Crystal, Space group, Case, Functional, Remark, Result
Zr2N2S, P63/mmc, -, PBEsol, -, heat of formation -1.87 eV per atom
WSSe, P-3m1, "uniaxial ε_[11-20] = +1.5%, ε⊥ = 0", optB88-vdW, -, ΔE vs. the undeformed cell 2.899 meV/atom; uniaxial stress σ (positive in tension) 3.013 GPa
Pb2TiSnO6, P4/mmm, -, PBE, -, crystal density 8.475 g/cm^3; average nearest-neighbor distance 2.155 Å; lattice constant a 4.058 Å; c lattice constant 8.055 Å; ⟨d⟩ from the Pb site to its 12 NNs 2.863 Å
TiNiSi4, Amm2, -, WC, doubtful: it includes the strain energy of another functional's geometry, heat of formation -0.27 eV per atom
Ti4Mo2BN, P-3m1, -, PBE, -, DOS near EF (about ±0.2 eV) 1.118 states/eV per atom
CdZnSSe, P3m1, -, MACE-MPA-0 (machine-learned potential), -, G_VRH 20.42 GPa; Hill-averaged Young's modulus 54.34 GPa; C11 80.35 GPa; C12 42.13 GPa; C13 33.31 GPa; C33 103.1 GPa
Mg2ZrSnO6, Fm-3m, -, r2SCAN, -, mean atomic volume 13.1 Å³ per atom
GaIn3N4, Pm, -, PET-MAD-S 1.6 (machine-learned potential), -, mean atomic volume 14.4 Å³ per atom
HfZrO4, C2/m, +1% biaxial strain in the (010) plane, HSE06@PBE, -, theoretical electronic band gap 5.35 eV
Ti4ZnGeC2, P-6m2, "+2% biaxial strain in (10-10), no Poisson relaxation", PBE, -, DOS near EF (about ±0.2 eV) 0.500 states/eV per atom; ΔE vs. the undeformed cell 10.17 meV/atom; average in-plane stress (σxx + σyy)/2 (tensile > 0) 6.004 GPa
ZrSi4C5, I-4, -, PET-MAD-S 1.6 (machine-learned potential), -, G_VRH 101.3 GPa; Hill-averaged Young's modulus 259.9 GPa; C11 308.8 GPa; C12 127.8 GPa; C13 152.3 GPa; C33 312.9 GPa
CaSrTi2O6, Pmm2, -, PBE, -, heat of formation -3.12 eV per atom
InGa3O6, R-3, R-3 order with 50% unlike pairs, PBE+D3(BJ), doubtful: it includes the strain energy of another functional's geometry, ΔE relative to the R3 configuration 9.741 meV/atom
CuBrCl, -, 2D form, PBEsol, doubtful, lowest Γ-point phonon frequency excluding acoustic modes (imaginary reported as negative) 49.66 cm⁻¹
InGaSe2, -, 2D form, r²SCAN+D3(BJ), doubtful, electron affinity 3.95 eV
zinc-blende ZnS, F-43m, "+3% biaxial strain in the (001) plane, other dimensions held", Stillinger-Weber (force field), -, ΔE vs. the undeformed cell 16.63 meV/atom; average in-plane stress (σxx + σyy)/2 (tensile > 0) 4.348 GPa